First-principles data

Calculations on C54 TiSi₂(001) (Fddd, no. 70) (8.5 Å film) with GGA-PBE yield a work function of 3.77 eV. Experiment gives TiSi2 (Fddd) a work function of 3.95 eV.
Calculations on MoTiN₂(10-10) (P-3m1, no. 164) (4.9 Å film) with GGA-PBE yield a work function of 4.29 eV.
With GGA-PBE, we obtain for a (010)-oriented slab of ordered W₀.₅Mo₀.₅Si₂ (about 8 Å thick ({001} on the underlying tetragonal axes), with Ge for the outermost Si) a work function of 4.36 eV.
Calculations on the (110) surface of NbP (I41md) (5.9 Å film) with GGA-PBE yield a work function of 3.79 eV.